First-principles data

When Au2CaSr2(100) surface (P4/mbm) (thickness t = 12.1 Å) is calculated with PBEsol, the WF is 2.72 eV. We ran TM on a (001) slab of Zn3Y (thickness of about 10 Å, with substitution of the outermost Zn by Hg) and found that its WF is 3.64 eV.